Task: estimate the CCSD(T)//ωB97X-D3(BJ) result for gaseous TiCl4(OH2) (name: aquatetrachlorotitanium) (remark: not checked against measurements).
Answer: vertical ionization energy 11.12 eV and adiabatic ionisation energy 10.11 eV

Task: estimate the ωB97M-V//ωB97X-D3(BJ) result for gaseous TaCl4(NiPr2) (name: tetrachloro(diisopropylamido)tantalum) (remark: not checked against measurements).
Answer: vertical ionization energy 9.19 eV, vertical first electron affinity 1.78 eV, adiabatic electron affinity (AEA) 2.07 eV and anion VDE 2.31 eV

Task: estimate the r2SCAN-D4//ωB97X-D3(BJ) result for gaseous WF5(NiPr2) (name: (diisopropylamido)pentafluorotungsten) (remark: not checked against measurements).
Answer: vertical ionization energy 9.38 eV, vertical first electron affinity 1.77 eV, adiabatic electron affinity (AEA) 2.21 eV and anion VDE 2.54 eV

Task: estimate the PBE0-D3(BJ)//ωB97X-D3(BJ) result for gaseous La(NHMe)3 (name: tris(methylamido)lanthanum) (remark: not checked against measurements).
Answer: vertical ionization energy 7.00 eV, adiabatic ionisation potential (AIP) for forming the rearranged cation 6.79 eV, adiabatic electron affinity (AEA) 0.23 eV and anion VDE 0.36 eV

Q: What does CCSD(T)//ωB97X-D3(BJ) give for gaseous SeMe(NiPr2) (name: (diisopropylamido)(methyl)selenium) (remark: not checked against measurements)?
A: The vertical ionization energy is 7.87 eV, the adiabatic electron affinity (optimised anion fragmented but still loosely held together) is 0.19 eV and the VDE (fragmented anion, loosely held together) is 2.16 eV.

Q: What does ωB97M-V//ωB97X-D3(BJ) give for gaseous IrCp(CO)(NCMe) (name: (acetonitrile)(carbonyl)(cyclopentadienyl)iridium) (remark: not checked against measurements)?
A: The vertical ionization energy is 7.44 eV, the adiabatic ionisation potential (AIP) for forming the rearranged cation is 6.10 eV and the anion VDE is 2.22 eV.

Task: estimate the B2GP-PLYP-D3(BJ)//ωB97X-D3(BJ) result for gaseous Pd(NH2)(acac) (name: (acetylacetonato)(amido)palladium) (remark: not checked against measurements; spin-contaminated).
Answer: vertical ionization energy 8.43 eV and anion VDE 2.46 eV

Task: estimate the B2GP-PLYP-D3(BJ)//ωB97X-D3(BJ) result for gaseous RuH(iPr-amd)(CO)2 (name: dicarbonyl(N,N'-diisopropylacetamidinato)hydridoruthenium) (remark: not checked against measurements).
Answer: vertical ionization energy 7.48 eV, adiabatic ionisation energy 7.26 eV, vertical first electron affinity 0.58 eV, adiabatic electron affinity (AEA) 0.96 eV and anion VDE 1.74 eV

Q: What does r2SCAN-D4//ωB97X-D3(BJ) give for gaseous TeMe(NEt2) (name: (diethylamido)(methyl)tellurium) (remark: not checked against measurements)?
A: The vertical ionization energy is 7.55 eV, the adiabatic electron affinity (optimised anion fragmented but still loosely held together) is 0.69 eV and the VDE (fragmented anion, loosely held together) is 2.12 eV.

Q: What does r2SCAN-D4//ωB97X-D3(BJ) give for gaseous MgCp(SiMe3) (name: (cyclopentadienyl)(trimethylsilyl)magnesium) (remark: not checked against measurements)?
A: The vertical ionization energy is 7.65 eV and the adiabatic ionisation energy is 6.97 eV.

Q: What does ωB97M-V//ωB97X-D3(BJ) give for gaseous SbCl3(thf) (name: trichloro(tetrahydrofuran)antimony) (remark: not checked against measurements)?
A: The vertical ionization energy is 9.86 eV, the adiabatic ionisation energy is 9.09 eV, the vertical first electron affinity is 0.12 eV, the adiabatic electron affinity (optimised anion fragmented but still loosely held together) is 1.72 eV and the VDE (fragmented anion, loosely held together) is 3.81 eV.

Task: estimate the CCSD(T)//ωB97X-D3(BJ) result for gaseous MgCl(NEtMe) (name: chloro(ethylmethylamido)magnesium) (remark: not checked against measurements).
Answer: vertical ionization energy 7.82 eV, adiabatic ionisation energy 7.56 eV, adiabatic electron affinity (AEA) 0.68 eV and anion VDE 1.51 eV

Q: What does B2GP-PLYP-D3(BJ)//ωB97X-D3(BJ) give for gaseous MgCp(tBu) (name: (tert-butyl)(cyclopentadienyl)magnesium) (remark: not checked against measurements)?
A: The vertical ionization energy is 7.70 eV and the adiabatic ionisation energy is 6.96 eV.

Q: What does r2SCAN-D4//ωB97X-D3(BJ) give for gaseous Sc(OAc)3 (name: tris(acetato)scandium) (remark: not checked against measurements)?
A: The vertical ionization energy is 9.56 eV and the adiabatic ionisation potential (AIP) for forming the rearranged cation is 9.41 eV.

Q: What does ωB97M-V//ωB97X-D3(BJ) give for gaseous Nb(O)H(OiPr)2 (name: hydridodiisopropoxooxoniobium) (remark: not checked against measurements)?
A: The vertical ionization energy is 10.35 eV, the adiabatic ionisation potential (AIP) for forming the rearranged cation is 7.01 eV, the adiabatic electron affinity (AEA) is 0.58 eV and the anion VDE is 1.39 eV.

Q: What does CCSD(T)//ωB97X-D3(BJ) give for gaseous PMe2(tBu) (name: (tert-butyl)dimethylphosphine)?
A: The vertical ionization energy is 8.28 eV.